Calculated properties

ordered Ga0.5Al0.5N (P4/mmm, #123) by DFT (PBEsol) => theoretical minimum direct band gap 2.203 eV
Al2NP (Pmn21, #31), +3% equibiaxial strain in (001), other strain components zero by evGW0@r2SCAN => theoretical minimum direct band gap 1.451 eV
Ba4Se2BrCl3 (Cm, #8) by r2SCAN+SOC => theoretical minimum direct band gap 3.569 eV
GaInS2 (R3m), on the lattice of ScInS2 by B3PW91 (remark: doubtful: a control may not isolate what it is meant to, or may not be quite as described) => theoretical minimum direct band gap 1.948 eV
Li2Cd2BrCl5 (P1, #1) by hybrid DFT (HSE06) => theoretical minimum direct band gap 4.191 eV
AlB2N3 (I-4m2), at 6 GPa by hybrid DFT (HSE06) => theoretical minimum direct band gap 5.078 eV
scandium yttrium oxide Sc3YO6 (R-3, #148) by hybrid DFT (HSE06) => theoretical minimum direct band gap 5.907 eV
scandium indium nitride Sc2InN3 (Immm, #71) by hybrid DFT (HSE06) => theoretical minimum direct band gap 2.900 eV
InGa3Al4N8 (R3m) by DFT (r2SCAN) => theoretical minimum direct band gap 1.678 eV
Mg3Cd3Se2Te4 (P3m1, #156), (0001) in-plane biaxial strain of -1% by RS-DDH => theoretical minimum direct band gap 1.919 eV
stannite Cu2CdGeSe4, -3.6% equibiaxial strain in (001), other strain components zero by GW (G0W0@r2SCAN) => theoretical minimum direct band gap 0.660 eV [experiment: unstrained Cu2CdGeSe4 (α, stannite type, I-42m): band gap = 1.2 eV]
cesium beryllium arsenide CsBeAs (P-6m2, #187) by DD-RSH-CAM+SOC => theoretical minimum direct band gap 1.773 eV
beryllium zinc selenide Be3Zn2Se5 (R3m, #160), in the unit cell of Be3Zn2S5 by DFT (PBEsol) => theoretical minimum direct band gap 2.830 eV
yttrium scandium fluoride YScF6 (Fm-3m, #225) by DD-r2SCANH => theoretical minimum direct band gap 13.36 eV
Y2ScInN4 (P4mm), +1% biaxial strain in the (001) plane by DFT (r2SCAN) => theoretical minimum direct band gap 0.878 eV
Zn3S2Te (I-4m2, #119), -1% [001] uniaxial strain by hybrid DFT (HSE06) => theoretical minimum direct band gap 2.231 eV